Calculated properties

cubic LiYAuGa (space group F-43m)
functional: r2SCAN shifted to the HSE06 gap
direct-transition absorption coefficient α(589 nm): 65 per μm
maximum theoretical PV efficiency for a 0.5-micrometer-thick absorber (direct absorption only): 4.7 %

pyrochlore Pb2Ir2O7
functional: r2SCAN shifted to the HSE06 gap
direct-transition absorption coefficient α(589 nm): 68 per μm
maximum theoretical PV efficiency for a 0.5-micrometer-thick absorber (direct absorption only): 12.5 %

cubic Hf3Pd3Sb4 (space group I-43d)
functional: r2SCAN shifted to the HSE06 gap
direct-transition absorption coefficient α(589 nm): 69 per μm
maximum theoretical PV efficiency for a 0.5-micrometer-thick absorber (direct absorption only): 22.5 %

Cs2AgFeCl6 double perovskite
functional: r2SCAN+U+rVV10 shifted to the HSE06 gap
direct-transition absorption coefficient α(589 nm): 0.00 per μm
maximum theoretical PV efficiency for a 0.5-micrometer-thick absorber (direct absorption only): 9.7 %

YAg3Co4O12 (space group Im-3)
functional: r2SCAN+U shifted to the HSE06 gap
direct-transition absorption coefficient α(589 nm): 0.00 per μm
maximum theoretical PV efficiency for a 0.5-micrometer-thick absorber (direct absorption only): 7.6 %

cubic Ca2Ru2O7 (space group Fd-3m)
functional: r2SCAN shifted to the HSE06 gap
direct-transition absorption coefficient α(589 nm): 44 per μm
maximum theoretical PV efficiency for a 0.5-micrometer-thick absorber (direct absorption only): 26.0 %

dzharkenite (FeSe2)
functional: r2SCAN shifted to the HSE06 gap
direct-transition absorption coefficient α(589 nm): 1.4 per μm
maximum theoretical PV efficiency for a 0.5-micrometer-thick absorber (direct absorption only): 24.5 %

cubic Cu3TaTe4 (space group P-43m)
functional: r2SCAN+rVV10 shifted to the HSE06 gap
direct-transition absorption coefficient α(589 nm): 0.00 per μm
maximum theoretical PV efficiency for a 0.5-micrometer-thick absorber (direct absorption only): 12.1 %